First-principles data

[DFT (PBE)] Pt4CoFe3 (C2/m), uniaxial [001] strain of +1%: total magnetic moment per atom = 1.54 μB/atom
[DFT (PBE)] MnCdCl4, nanosheet, uniaxial ΔL/L0 = +1% along the in-plane direction orthogonal to a shortest lattice vector: total magnetic moment per atom = 0.83 μB/atom